{"compound": "Co3P4", "space_group": "Immm", "method": "LDA", "remark": "doubtful: it includes the strain energy of another functional's geometry", "formation energy from the elements [eV/atom]": -0.23}
{"compound": "Cs6AgAuSe2", "space_group": "P-6m2", "method": "PBEsol", "remark": "without LO-TO splitting", "maximum zone-center phonon frequency (no LO-TO splitting) [cm⁻¹]": 147}
{"compound": "CoNi2Si4", "space_group": "R-3m", "system": "on the lattice of CoNi2Ge4", "method": "r2SCAN", "mean NN distance [Å]": 2.377, "average distance from the Si site to its first coordination shell [Å]": 2.466}
{"compound": "LiMgFeO3", "space_group": "Imm2, orthorhombic", "system": "under uniaxial strain of +0.75% in the [001] direction", "method": "LDA+U", "largest local magnetic moment (spin contribution) [μB]": 3.985}